Simulation summary

At the r²SCAN+U level, the (100) face of NiPr2BaO5 (Immm, no. 71) (top layer NiPr2BaO5, then NiPr2BaO5, from the bulk band edges) (remark: 4f levels left out) shows an electron affinity of 1.36 eV.